Y-Rh-Au compound Y2Rh2Au (space group P4/mbm, No. 127), (100) slab, 3.6 Å thick by HSE06 (remark: doubtful) → electronic DOS in a window of about ±0.2 eV centered on the Fermi energy 0.388 states/eV per atom
strontium nickel copper arsenide Sr2NiCuAs2 (space group P-6m2, No. 187), neutral C interstitial, 24-atom supercell, referenced to the pure elements by r²SCAN+SOC (remark: doubtful: it includes the strain energy of another functional's geometry) → formation enthalpy 2.53 eV
RbSbF3Br (space group P-1), (010) surface, 20.4 Å film by SevenNet-l3i5 (machine-learned potential) → γ_surf 0.11 J/m²
gold tin telluride AuSn3Te4 (space group R3m, No. 160) by r2SCAN → electronic DOS in a window of about ±0.4 eV centered on the Fermi energy 0.361 states/eV per atom
Ba-Cu-Al compound BaCu2Al (space group R-3m, No. 166), (11-20) slab, 12.8 Å thick by HSE12 (remark: doubtful: it includes the strain energy of another functional's geometry) → γ_surf 0.89 J/m²
barium tin oxide Ba3SnO (space group Imma, No. 74), N replacing O, 1/6 substitution by PBEsol → substitution energy 4.08 eV
ordered GaP0.625As0.375 (space group R3m, No. 160), neutral P vacancy (site 5 of 5), supercell size: 48 atoms by HSE06 → calculated energy separation between the highest filled and lowest empty states 0.000 eV
Ca-Au-Ag compound Ca2AuAg (space group Fm-3m, No. 225), neutral Au vacancy, supercell size: 32 atoms by r2SCAN → avg. 1NN radial relaxation around the defect (+ outward, − inward) 0.039 angstrom, largest atomic shift in the host crystal 0.039 angstrom
zinc gallium selenide (space group P-42m, No. 111), Bi replacing Se, 1/16 substitution by r²SCAN+rVV10 → substitution energy 2.32 eV
barium mercury tin sulfide BaHgSnS4 (space group Ama2, No. 40), Nb replacing Sn, 1/4 substitution by r²SCAN+D3(BJ) → net spin magnetic moment per cell 1 μ_B, highest spin magnetic moment among all atomic sites 0.460 μ_B
IrB2 (space group Pmmn) by r2SCAN → lattice parameter a 3.155 angstrom, lattice parameter b 4.530 angstrom, unit-cell edge length c 4.022 angstrom, density 12.36 g/cm³, mean distance to the closest neighbouring atom 1.924 angstrom, minimum nearest-neighbour distance 1.809 angstrom
Ta-W-Mo compound Ta3WMo (space group C2/m, No. 12), (010) slab, 9.1 Å thick by HSE06 → work function Φ 4.85 eV
ordered Cu2Mo0.5W1.5O7 (space group P1, No. 1) by r2SCAN → ΔE_mix vs. P-1 Cu2Mo2O7 and P-1 Cu2W2O7 -2.661 meV atom⁻¹
magnesium iridium antimonide Mg2Ir3Sb (space group P-3m1, No. 164), (10-10) slab, 7.7 Å thick by HSE06 → work function Φ 4.21 eV
scheelite-type yttrium orthovanadate, Hf replacing vanadium, 1/4 substitution by r2SCAN → net spin magnetic moment per cell 1 μ_B, highest spin magnetic moment among all atomic sites 0.195 μ_B
IrRh2Zn (space group I-4m2), (100) surface, 7.6 Å film by r2SCAN → electronic DOS in a window of about ±0.2 eV centered on the Fermi energy 0.922 states/eV per atom
calcium copper silicide CaCu2Si (space group R-3m, No. 166), (10-10) slab, 5.9 Å thick by r2SCAN → electronic DOS in a window of about ±0.2 eV centered on the Fermi energy 0.462 states/eV per atom
Cs2OsO2Cl4(100) surface (space group I4/mmm, No. 139), 14.4 Å thick by r²SCAN+rVV10 → calculated band gap 1.64 eV
tungsten aluminum oxide WAlO4 (space group C2/m, No. 12), Pt replacing Al, 1/8 substitution by r2SCAN → lattice parameter a 9.187 angstrom, lattice parameter b 5.734 angstrom, unit-cell edge length c 4.593 angstrom, average distance from the impurity site to the 6 nearest atoms 2.045 angstrom, lattice volume change on a per-atom basis 1.771 %
ordered Mg0.75Zn0.25Au(110) surface (space group P4/mmm, No. 123), 9.2 Å thick by PBEsol → γ_surf 0.95 J/m²
Li-Tl compound Li3Tl (space group Fm-3m, No. 225), Cd replacing Tl, 1/8 substitution by PBEsol → electronic DOS in a window of about ±0.4 eV centered on the Fermi energy 0.381 states/eV per atom
lanthanum lead sulfide La5Pb3S (space group P6_3/mcm, No. 193), neutral H interstitial, 36-atom supercell, referenced to the pure elements by r2SCAN → formation enthalpy -0.40 eV
TlGeI3 (space group Pnma), Pb substituting for Tl, 1 in 8 by PBEsol → calculated largest Eg near the Fermi energy 1.621 eV, calculated energy separation between the highest filled and lowest empty states 0.000 eV
cesium technetium oxide Cs3TcO4 (space group I-42m, No. 121) by HSE06 → heat of formation -1.57 eV/atom